Computed values

At the rev-vdW-DF2 level, the band of the antisymmetric Si-H stretch of SiH3 bonded to Ge (4 modes per cell) at the reacting site after the step Si2H6(g) → SiH3* + SiH3* (at the two atoms of one dimer (bare Ge and bare Ge)) on Si(001)-2×1 with all other surface sites capped by H (simulation cell of 2.4 nm²) (remark: not checked against measurements; the product may have lower forms) shows an infrared intensity (per cell, field normal to the surface) of 8.4 km/mol.
At the DFT-PBEsol level, the band of the O-H stretch of OH bonded to Hf and Si (one mode per cell) at the reacting site before the step Hf-O-H* + SiH3(NiPr2) → Hf-O-SiH3* + HNiPr2 (earlier: HfCl4 binds at O-H and loses Cl as HCl, then H2O replaces the grafted group's Cl with OH, releasing HCl (three times)) on α-cristobalite SiO2(101) with a single-silanol density of 4.9 nm⁻² (simulation cell of 1.6 nm²) (remark: not checked against measurements; rough, from few k-points) shows an infrared intensity (per cell, summed over both in-plane directions) of 170 km/mol.